At the r2SCAN level, the point defect Fᵢ in m-hafnium oxide (in the q = -1 charge state) shows a separation of fluorine from its 2nd nearest neighbouring oxygen atom of 2.32 Å, a radial F–O force constant k_r (2nd closest neighbouring O atom) of 5.8 eV/Å², a separation between fluorine and its 3rd closest neighbouring oxygen atom of 2.39 Å, a k_stretch(F–O) for the 3rd nearest O of 4.6 eV/Å², a separation between fluorine and its 4th closest neighboring oxygen atom of 2.43 Å and a k_stretch(F–O) for the 4th nearest O of 4.1 eV/Å².